Simulation summary

Task: estimate the derived from first-order quasi-harmonic phonons in HSE06 (with r2SCAN's k-mesh correction) result for cubic La2O3 [Ia-3].
Answer: thermal expansion mismatch (HSE06 mean αL at 300 K vs. 17 × 10⁻⁶/K) 9.08 ppm/°C